Calculated properties

## Hf2ZrTiO8 (space group Imm2)
HSE06 results
computed band gap: 4.2 eV

## Ga2Al5As2Sb5 (space group #160), -1.2% axial strain in the [0001] direction
GGA-PBEsol results
computed band gap: 0.3 eV

## Ir3Ga2Al (space group #123), (001) biaxial strain, ε = -0.75%
TM results
computed band gap: 0.0 eV

## TiMoCAs (space group #186)
HSE12+SOC results
computed band gap: 0.0 eV